{"formula": "In2NbVO8", "sg": "No. 3", "xc": "HSE06", "remark": "doubtful: it includes the strain energy of another functional's geometry", "energy of mixing from InNbO4 and InVO4 in the P2/c structure [meV/atom]": 6.716}